formula & symmetry & case & theory & result & measured \\
\hline
CoSn2 & I4/mcm & (101) face, 8.2 Å film & PBEsol & density of states within about 0.2 eV of the Fermi level 0.693 states/eV per atom & - \\
α-ZrSi & - & (010) face, 9.4 Å film & PBEsol & density of states within about 0.2 eV of the Fermi level 0.390 states/eV per atom & - \\
L12 La3In & Pm-3m & - & PBE & density of states within about 0.2 eV of the Fermi level 1.407 states/eV per atom; mean Fermi velocity 2.812 10⁵ m/s & - \\
L12 ScIr3 & - & (111) face, 11.2 Å film & LDA & density of states within about 0.2 eV of the Fermi level 1.038 states/eV per atom & - \\
CoPd & C2/m & - & BLYP & density of states within about 0.2 eV of the Fermi level 1.144 states/eV per atom; mean Fermi velocity 2.734 10⁵ m/s; spin polarisation near the Fermi level -79.12 %; largest spin moment on one atom 1.848 μB & CoPd (phase not stated): ordered moment = 2 μB (for Co, neutron diffraction) \\
TiWN & P3m1 & - & LDA & density of states within about 0.2 eV of the Fermi level 0.422 states/eV per atom; mean Fermi velocity 5.255 10⁵ m/s & - \\
FeB-type LaSi & Pnma & (010) face, 7.9 Å film & vdW-DF-cx & density of states within about 0.2 eV of the Fermi level 0.766 states/eV per atom & - \\
TaGeSi & P3212 & - & optB88-vdW & density of states within about 0.2 eV of the Fermi level 0.382 states/eV per atom & - \\
Cu & - & (110) face, 13.9 Å film & PBEsol & density of states within about 0.2 eV of the Fermi level 0.291 states/eV per atom & - \\
Co4HfZrSi4 & C2/m & - & PBEsol & density of states within about 0.2 eV of the Fermi level 0.508 states/eV per atom & - \\
HfTiN & Pmn21 & (100) surface, 6.2 Å film & PBEsol & density of states within about 0.2 eV of the Fermi level 0.984 states/eV per atom & - \\
VSSe & P3m1 & two-dimensional structure, 3 layers & PBE+D3(BJ) & density of states within about 0.2 eV of the Fermi level 0.758 states/eV per atom & - \\
C49-TiSi2 & - & (001) face, 5.3 Å film & r²SCAN & density of states within about 0.2 eV of the Fermi level 0.421 states/eV per atom & - \\
TaTiSi2 & - & (100) surface slab, about 10 Å thick (on the ordered crystal's own axes) & LDA & density of states within about 0.2 eV of the Fermi level 0.636 states/eV per atom & - \\
In2AsBi & P4mm & two-dimensional structure, 2 layers & rev-vdW-DF2 & density of states within about 0.2 eV of the Fermi level 0.258 states/eV per atom & - \\
CsCl-type ScCu & - & (110) face, 9.2 Å film & revPBE & density of states within about 0.2 eV of the Fermi level 0.989 states/eV per atom & - \\